First-principles data

With B3PW91, we obtain for Ba2 Bi1 O6 Sb1 in #8 an onset of strong absorption (10 per μm) of 2.770 eV, a reflectance at 589 nm of 20.19 %, a refractive index at 589 nm of 2.611, a refractive index at 193 nm of 2.076 and an extinction coefficient at 193 nm of 0.725.

Calculations on Au1 S2 Sb1 in #62 (under an applied pressure of 3 GPa) with evGW@r²SCAN yield an onset of strong absorption (10 per μm) of 1.972 eV, a reflectance at 589 nm of 44.30 %, a refractive index at 589 nm of 4.839, an extinction coefficient at 589 nm of 0.811, a refractive index at 193 nm of 1.922 and an extinction coefficient at 193 nm of 2.028.

With CAM-B3LYP, we obtain for O8 Pb1 Sn3 in #6 (+1% biaxial strain parallel to (001)) an onset of strong absorption (10 per μm) of 5.603 eV, a reflectance at 589 nm of 9.919 %, a refractive index at 589 nm of 1.919, an extinction coefficient at 589 nm of 0.000, a refractive index at 193 nm of 2.271 and an extinction coefficient at 193 nm of 0.409.

With BEEF-vdW, we obtain for Li2CdSiS2Se2 in Pm an onset of strong absorption (10 per μm) of 2.990 eV, a reflectance at 589 nm of 20.27 %, a refractive index at 589 nm of 2.637, an extinction coefficient at 589 nm of 0.025, a refractive index at 193 nm of 2.389 and an extinction coefficient at 193 nm of 1.307.

Calculations on Cl6 I1 P1 in #113 (under an applied pressure of 2 GPa) with DD-RSH-CAM yield an onset of strong absorption (10 per μm) of 5.152 eV, a reflectance at 589 nm of 9.659 %, a refractive index at 589 nm of 1.902, an extinction coefficient at 589 nm of 0.000, a refractive index at 193 nm of 2.977 and an extinction coefficient at 193 nm of 0.329.

With DFT (PBEsol), we obtain for Br3 Cs2 I1 Mg1 in #71 (under an applied pressure of 1.5 GPa) an onset of strong absorption (10 per μm) of 4.902 eV, a reflectance at 589 nm of 10.89 %, a refractive index at 589 nm of 1.985, an extinction coefficient at 589 nm of 0.000, a refractive index at 193 nm of 2.462 and an extinction coefficient at 193 nm of 0.973.

Calculations on Ca1 O8 P2 Pb1 in #15 with HSE06 hybrid DFT yield an onset of strong absorption (10 per μm) of 3.904 eV, a reflectance at 589 nm of 9.607 %, a refractive index at 589 nm of 1.898, an extinction coefficient at 589 nm of 0.000, a refractive index at 193 nm of 1.769 and an extinction coefficient at 193 nm of 0.376.

With TM, we obtain for Ga1 Li1 Pt1 Ti1 in #216 an onset of strong absorption (10 per μm) of 1.633 eV, a reflectance at 589 nm of 65.75 %, a refractive index at 589 nm of 5.128, an extinction coefficient at 589 nm of 4.726, a refractive index at 193 nm of 1.061 and an extinction coefficient at 193 nm of 2.601.

With DFT (PBEsol), we obtain for BaCdGeS4 in P21/m an onset of strong absorption (10 per μm) of 3.045 eV, a reflectance at 589 nm of 23.42 %, a refractive index at 589 nm of 2.875, an extinction coefficient at 589 nm of 0.034, a refractive index at 193 nm of 2.104 and an extinction coefficient at 193 nm of 2.172.

Calculations on Cs2LiAlH6 in Fm-3m with TASK yield an onset of strong absorption (10 per μm) of 6.129 eV, a reflectance at 589 nm of 7.645 %, a refractive index at 589 nm of 1.764, an extinction coefficient at 589 nm of 0.000, a refractive index at 193 nm of 2.653 and an extinction coefficient at 193 nm of 0.627.

Calculations on Ag2 Mn1 O6 W1 in #146 with mBEEF yield an onset of strong absorption (10 per μm) of 2.136 eV, a reflectance at 589 nm of 29.91 %, a refractive index at 589 nm of 3.353, an extinction coefficient at 589 nm of 0.430, a refractive index at 193 nm of 1.620 and an extinction coefficient at 193 nm of 1.061.

With r2SCAN meta-GGA, we obtain for MgGeF6 in P-31c an onset of strong absorption (10 per μm) of 7.731 eV, a reflectance at 589 nm of 2.966 %, a refractive index at 589 nm of 1.416, an extinction coefficient at 589 nm of 0.000, a refractive index at 193 nm of 1.525 and an extinction coefficient at 193 nm of 0.000.

Calculations on Al4CO4 (aluminum tetraoxycarbide) in #36 with GW (G0W0 from r²SCAN) yield an onset of strong absorption (10 per μm) of 6.872 eV, a reflectance at 589 nm of 6.784 %, a refractive index at 589 nm of 1.704, an extinction coefficient at 589 nm of 0.000, a refractive index at 193 nm of 2.069 and an extinction coefficient at 193 nm of 0.089. In the lab, Al4CO4 (orthorhombic) shows a refractive index of 2.01 (at 589 nm, greatest principal value).

Calculations on Al1 As3 Ga4 P2 in #44 (+2.4% biaxial strain parallel to (010)) with HSE06 hybrid DFT yield an onset of strong absorption (10 per μm) of 2.709 eV, a reflectance at 589 nm of 30.68 %, a refractive index at 589 nm of 3.482, an extinction coefficient at 589 nm of 0.037, a refractive index at 193 nm of 1.812 and an extinction coefficient at 193 nm of 2.862.

Calculations on epsilon-FeSi in P213 (-4.5% biaxial strain in the (110) plane) with HSEsol yield an onset of strong absorption (10 per μm) of 1.365 eV, a reflectance at 589 nm of 44.93 %, a refractive index at 589 nm of 4.573, an extinction coefficient at 589 nm of 1.470, a refractive index at 193 nm of 2.931 and an extinction coefficient at 193 nm of 1.806.

Calculations on Ag2HfSeO6 in R3 with r2SCAN meta-GGA yield an onset of strong absorption (10 per μm) of 2.279 eV, a reflectance at 589 nm of 18.56 %, a refractive index at 589 nm of 2.464, an extinction coefficient at 589 nm of 0.321, a refractive index at 193 nm of 2.209 and an extinction coefficient at 193 nm of 0.772.

With DFT (PBEsol), we obtain for reidite (zirconium silicate) in #88 an onset of strong absorption (10 per μm) of 4.441 eV, a reflectance at 589 nm of 14.28 %, a refractive index at 589 nm of 2.215, an extinction coefficient at 589 nm of 0.000, a refractive index at 193 nm of 2.777 and an extinction coefficient at 193 nm of 0.648. In the lab, ZrSiO4 (zircon, I41/amd) shows a refractive index of 1.925 (at 589 nm).

With r²SCAN+rVV10, we obtain for F4 Ge1 In2 in #139 an onset of strong absorption (10 per μm) of 1.962 eV, a reflectance at 589 nm of 44.25 %, a refractive index at 589 nm of 4.529, an extinction coefficient at 589 nm of 1.388, a refractive index at 193 nm of 1.457 and an extinction coefficient at 193 nm of 0.961.

With r2SCAN meta-GGA, we obtain for Lu2O3 in Cmcm (-3% biaxial strain in the (010) plane) (remark: doubtful) an onset of strong absorption (10 per μm) of 4.388 eV.

With HSE06 hybrid DFT, we obtain for hashemite (barium chromate) an onset of strong absorption (10 per μm) of 4.253 eV, a reflectance at 589 nm of 12.80 %, a refractive index at 589 nm of 2.114, an extinction coefficient at 589 nm of 0.000, a refractive index at 193 nm of 2.261 and an extinction coefficient at 193 nm of 1.064. Experiment gives it a refractive index of 1.96 (hashemite, at 589 nm, orthorhombic).

With HSE06 hybrid DFT, we obtain for K2NaYCl6 in R-3 (+3% biaxial strain in the (0001) plane) an onset of strong absorption (10 per μm) of 6.869 eV, a reflectance at 589 nm of 5.454 %, a refractive index at 589 nm of 1.609, an extinction coefficient at 589 nm of 0.000, a refractive index at 193 nm of 2.009 and an extinction coefficient at 193 nm of 0.001.

Calculations on Rb2SnH5F in I4mm (+2.25% uniaxial strain along [100], other dimensions held) with DD-r²SCANH yield an onset of strong absorption (10 per μm) of 7.008 eV, a reflectance at 589 nm of 5.241 %, a refractive index at 589 nm of 1.594, an extinction coefficient at 589 nm of 0.000, a refractive index at 193 nm of 1.902 and an extinction coefficient at 193 nm of 0.063.

Calculations on chalcopyrite MgSiAs2 in I-42d (+2.25% shear strain between [100] and [001]) with DFT (PBEsol) yield an onset of strong absorption (10 per μm) of 2.143 eV, a reflectance at 589 nm of 40.59 %, a refractive index at 589 nm of 4.480, an extinction coefficient at 589 nm of 0.367, a refractive index at 193 nm of 1.262 and an extinction coefficient at 193 nm of 2.528.

Calculations on Al1 Nb1 O7 Sc2 in #12 (0% unlike-species pairs, C2/m ordering) with HSE06 hybrid DFT yield an onset of strong absorption (10 per μm) of 5.652 eV, a reflectance at 589 nm of 10.14 %, a refractive index at 589 nm of 1.935, an extinction coefficient at 589 nm of 0.000, a refractive index at 193 nm of 2.545 and an extinction coefficient at 193 nm of 0.550.

With r2SCAN meta-GGA, we obtain for In1 N5 Sc2 Y2 in #44 an onset of strong absorption (10 per μm) of 2.141 eV, a reflectance at 589 nm of 30.49 %, a refractive index at 589 nm of 3.406, an extinction coefficient at 589 nm of 0.431, a refractive index at 193 nm of 2.451 and an extinction coefficient at 193 nm of 1.657.

Calculations on Ba5 O1 Sb2 Se1 in #123 with DFT-LDA yield an onset of strong absorption (10 per μm) of 1.405 eV, a reflectance at 589 nm of 30.52 %, a refractive index at 589 nm of 2.876, an extinction coefficient at 589 nm of 1.238, a refractive index at 193 nm of 0.993 and an extinction coefficient at 193 nm of 1.614.

With DFT (PBEsol), we obtain for As2 Ga2 O1 Rb2 in #12 (at the lattice parameters of Rb2In2As2O) an onset of strong absorption (10 per μm) of 1.394 eV, a reflectance at 589 nm of 30.51 %, a refractive index at 589 nm of 3.241, an extinction coefficient at 589 nm of 0.818, a refractive index at 193 nm of 1.031 and an extinction coefficient at 193 nm of 1.798.

With Hartree-Fock, we obtain for Nb2O5 (niobium pentoxide) in #62 an onset of strong absorption (10 per μm) of 13.34 eV, a reflectance at 589 nm of 6.113 %, a refractive index at 589 nm of 1.657, an extinction coefficient at 589 nm of 0.000, a refractive index at 193 nm of 1.724 and an extinction coefficient at 193 nm of 0.000. As measured, Nb2O5 (B, C2/c) has a refractive index of 2.64 (at 632.8 nm).

With OFR2, we obtain for cubic perovskite strontium titanate (shear strain of +1.5% between the [001] and [110] directions) an onset of strong absorption (10 per μm) of 2.752 eV, a reflectance at 589 nm of 21.90 %, a refractive index at 589 nm of 2.759, an extinction coefficient at 589 nm of 0.001, a refractive index at 193 nm of 1.826 and an extinction coefficient at 193 nm of 0.748. Measurements on unstrained SrTiO3 (Pm-3m) find a refractive index of 2.3853 (at 640 nm).

With revM06, we obtain for Al3 B1 N1 P3 in #8 (under biaxial strain of +2% in the (010) plane, other dimensions fixed) an onset of strong absorption (10 per μm) of 4.305 eV, a reflectance at 589 nm of 21.17 %, a refractive index at 589 nm of 2.705, an extinction coefficient at 589 nm of 0.001, a refractive index at 193 nm of 3.616 and an extinction coefficient at 193 nm of 1.775.

With HSE06+D3(BJ), we obtain for Ag1 Hg1 S1 in #46 an onset of strong absorption (10 per μm) of 2.244 eV, a reflectance at 589 nm of 33.16 %, a refractive index at 589 nm of 3.705, an extinction coefficient at 589 nm of 0.188, a refractive index at 193 nm of 1.708 and an extinction coefficient at 193 nm of 1.720.

With DFT (PBEsol), we obtain for CsMg3ZnPAs2 in Pmm2 (-1.5% biaxial strain in the (010) plane) an onset of strong absorption (10 per μm) of 2.305 eV, a reflectance at 589 nm of 33.24 %, a refractive index at 589 nm of 3.688, an extinction coefficient at 589 nm of 0.344, a refractive index at 193 nm of 0.972 and an extinction coefficient at 193 nm of 1.965.